Computed values

Calculations on TaCr2 (Fd-3m) with HSE yield a calculated energy gap of 0.00 eV.
Calculations on NaScW2O8 (P-3m1) with HSE yield an E_form of -2.51 eV per atom.
Calculations on MoTiSiC3 (P3m1, No. 156) with r²SCAN (remark: doubtful: the cell is unstable against strain in DFT) yield a C44 of 7.75 GPa and a Poisson's ratio (Voigt–Reuss–Hill average) of 0.410.
With HSE, we obtain for Nb2Ir2GaBi (I-42d) an incompressibility of 185 GPa.
With PET-OMAD-S (machine-learned potential), we obtain for PtPd4Cu3 (Pmmm) (remark: without LO-TO splitting) a highest optical phonon frequency at Γ of 233 cm^-1.
With GGA-PBEsol, we obtain for TiCu2Al (Fm-3m) (+2.4% biaxial strain in the (111) plane) a near-Fermi-level density of states (DOS, window half-width ≈ 0.2 eV) of 0.444 states/eV per atom, an avg. Fermi velocity v_F of 4.786 10⁵ m/s, a strain energy of 14.20 meV atom⁻¹ and a mean in-plane stress (negative in compression) of 7.290 GPa.
Calculations on PdZn2Al (P6_3/mmc, No. 194) with r²SCAN yield a near-Fermi-level density of states (DOS, window half-width ≈ 0.2 eV) of 0.217 states/eV per atom.
Calculations on Sc3GaO (C2/c, No. 15) with r²SCAN yield a near-Fermi-level density of states (DOS, window half-width ≈ 0.2 eV) of 0.420 states/eV per atom and an energy difference ΔE with respect to the Pm-3m phase of 86.99 meV atom⁻¹.
With HSE06+D3(BJ), we obtain for P4Te3 (R-3m, No. 166) a calculated energy gap of 0.00 eV.
With PET-OMAD-S (machine-learned potential), we obtain for Ba2BiCl (R-3m, No. 166) an incompressibility of 18 GPa.
Calculations on C3H5AuClN (P2_1/m, No. 11) with r2SCAN+D3(BJ) yield a lowest ω_opt(Γ) (< 0 if imaginary) of 30.79 cm^-1.
With PBE+U, we obtain for NaCr3O6 (Cc) a mean atomic volume of 13.0 Å3/atom.
With GGA-PBEsol, we obtain for dreyerite (bismuth vanadium tetraoxide) ((100) in-plane biaxial strain of +0.8%) an electron effective mass of 1.22 m0.
With MACE-MPA-0 (machine-learned potential), we obtain for Lu4Sc2RhO12 (P1, No. 1) an incompressibility of 140 GPa.
Calculations on Co2Au2InSb (P-6m2, No. 187) with SevenNet-l3i5 (machine-learned potential) yield a mean atomic volume of 16.7 Å3/atom.
With rev-vdW-DF2, we obtain for elemental nitrogen (C2/c, No. 15) (remark: doubtful) a directionally averaged hole effective mass (harmonic mean) of 4.864 m0.
With GW (G₀W₀@r2SCAN), we obtain for KAuH3 (I4/mmm, No. 139) a calculated minimum direct band gap of 2.986 eV.
Calculations on Mg3Y3RhCuZn (P-62c, No. 190) with GGA-PBEsol yield a near-Fermi-level density of states (DOS, window half-width ≈ 0.4 eV) of 0.719 states/eV per atom.
With GGA-PBEsol, we obtain for CsRb2CoO4 (I-4m2, No. 119) a total magnetic moment per atom of 0.50 μB/atom.
With r2SCAN+D3(BJ), we obtain for Ti4ZrSe10 (P-3m1, No. 164) a mean atomic volume of 22.5 Å3/atom.
Calculations on LaCoZn (P-62m, No. 189) (fixed LaIrZn cell) with r²SCAN yield a near-Fermi-level density of states (DOS, window half-width ≈ 0.2 eV) of 0.731 states/eV per atom.
With WC, we obtain for Zr6FeNi (I4/mmm) a total magnetic moment per atom of 0.06 μB/atom.
Calculations on RaMgPH (P3m1) with GGA-PBEsol yield an E_form of -0.74 eV per atom.
Calculations on KScSSe (R3m, No. 160) with HSE yield a unit cell dimension a of 3.907 Å, a cell length c of 22.30 Å, a calculated density of 3.296 g/cm³ and an average distance from each atom to its closest neighbor of 2.788 Å.